Calculated properties

With r²SCAN, we obtain for a dilute solid solution of iridium in Hf5N6Zr in No. 12 a solution energy of Ir on the Zr site of 2.48 eV, a solution energy of Ir on the Zr site at saturation of 2.92 eV and a relaxation volume of Ir on the Zr site of 5.3 Å3.